When a (010)-oriented Cd₅SeTe₄ surface in R3m, #160 (film thickness 4.5 Å) is calculated with LDA, the electron affinity is 3.75 eV. When a sheet of W2S3Se in Pmn21 (1 layer) is calculated with rev-vdW-DF2 (remark: doubtful), the electron affinity is 3.71 eV. We ran rev-vdW-DF2 on a (101̄0)-oriented AlInO₃ surface in P6₃/mmc, #194 (film thickness 11.4 Å) and found that its electron affinity is 4.46 eV. We ran LDA on a (001)-oriented Sc₂InN₃ surface in Immm, #71 (film thickness 9.6 Å) and found that its electron affinity is 3.47 eV. We ran optB88-vdW on a (010)-oriented AlBN₂ surface in Cm, #8 (film thickness 4.1 Å) and found that its electron affinity is 3.83 eV. We ran LDA on the (001) surface of BiSeCl in Pnma (15.6 Å film) and found that its electron affinity is 4.76 eV. Experimentally, SiO2 (phase not stated) has an electron affinity of 0.9 eV. When a (001)-oriented α-cristobalite SiO₂ surface in P4₁2₁2, #92 (film thickness 5.3 Å) is calculated with PBE0@PBE, the electron affinity is 3.76 eV. We ran HSE06 on a (0001)-oriented beta-Sn₃N₄ surface (film thickness 5.2 Å) and found that its electron affinity is 5.51 eV.